DFT results

When dissociative electron attachment to gas-phase B(O)H yielding H⁻ and BO is calculated with B2GP-PLYP-D3(BJ)//ωB97X-D3(BJ) (remark: not checked against measurements), the Eth (thermochemical, 0 K) is 4.21 eV.
We ran B2GP-PLYP-D3(BJ)//ωB97X-D3(BJ) on the gas-phase ion-pair formation e⁻ + SiF3(OPh) → SiF2(OPh)⁺ + F⁻ + e⁻ (remark: not checked against measurements) and found that its Eth (thermochemical, 0 K) is 11.42 eV.